formula & space group & system & functional & remark & result \\
\hline
hydrogenated amorphous silicon, with 10% H (modelled as H12Si108) & - & one H2 molecule & transition-state theory on PBE0-D3(BJ) on r2SCAN+rVV10 geometries & not checked against measurements; a learned potential made the glass; for the intact gas, which may also react with the glass; uncertain by an order of magnitude or more; a real film may be far more permeable; in some cells the gas only turns or shifts at the saddle, or the barrier is only a lower bound for its path & base-10 logarithm of the dilute-gas permeability P in mol/(m s Pa) at 25 °C, median across 5 cells -35.4; base-10 logarithm of the dilute-gas permeability P in mol/(m s Pa) at 200 °C, median across 5 cells -27.0; base-10 logarithm of the dilute-gas permeability P in mol/(m s Pa) at 400 °C, median across 5 cells -22.8 \\
Ti(CH$_3$)Br$_3$* → TiBr$_3$* + CH$_3$* step on the Al-terminated (110) facet of γ-TiAl & - & - & harmonic transition-state theory on r2SCAN+rVV10//rev-vdW-DF2 & the same calculation in rev-vdW-DF2 missed its lab check on barriers; the energy of spin polarization is rev-vdW-DF2's; the slab's lower magnetic state isn't used & log10 k$_b$ (s⁻¹ per site, unit coverages) at 300 °C 10.1 \\
e + C$_5$F$_{10}$O → F + (CF$_3$)$_2$CFC(O)CF$_2$+ + 2e (dissociative ionization, gas phase) & - & parent molecule: perfluoro(3-methyl-2-butanone) & ωB97M-V//ωB97X-D3(BJ) & - & thermochemical threshold at 0 K 14.05 eV \\
α-Ga2O3 & R-3c & interstitial Co & r2SCAN with HSE06 band edges & a lower state may be missing; a further charge may be stable & lowest stable defect charge state 0.00 e \\